G₀W₀@r2SCAN + r2SCAN relaxation energies gives silicon-site potassium (K_Si) in zinc-blende GeSi (remark: not converged with the cell's size; not checked against measurements) a transition level ε(+1/0) measured from the VBM of 0.47 eV and an acceptor ionization energy (0/-1) of 0.82 eV. DD-RSH-CAM gives interstitial N in bixbyite In2O3 (Ia-3) (remark: a lower state may be missing; a charge may not be stable; the host's gap may be too wide; this method missed its lab check) a transition level ε(+2/+1) measured from the VBM of 2.96 eV, a transition level ε(+2/+1) measured down from the CBM of 0.72 eV, a transition level ε(+1/0) measured from the VBM of 3.18 eV and a donor ionization energy (+1/0) of 0.50 eV. HSE06 predicts that interstitial Mg in BN (F-43m) (remark: a lower state may be missing; the host's gap may be too narrow; this method missed its lab check) has a transition level ε(+2/+1) measured from the VBM of 3.58 eV, a transition level ε(+2/+1) measured down from the CBM of 2.21 eV, a transition level ε(+1/0) measured from the VBM of 4.25 eV and a donor ionization energy (+1/0) of 1.54 eV. HSE06 predicts that a vacancy of S in free-standing monolayer PdS2 (pentagonal) (remark: such values missed their lab check) has a transition level ε(-1/-2) measured from the VBM of 2.71 eV, a transition level ε(-1/-2) measured down from the CBM of -0.52 eV and a (-1/-2) charge transition level relative to the vacuum level of -3.49 eV.